the reaction SiH2N(CH3)2* → N(CH3)2* + SiH2* on Si-terminated TaSi2(10-12) was studied in rev-vdW-DF2 (remark: the barrier may be too low, as DFT didn't follow the whole path), where its N-Si separation at the saddle point for the dissociating bond equals 2.82 Å, its imaginary frequency of the transition state (magnitude, rigid slab) equals 79 1/cm, its net adsorbate charge at the transition state from Bader analysis equals -0.93 e and its ΔE$_{ZPE}$‡ for the forward reaction equals -0.07 eV.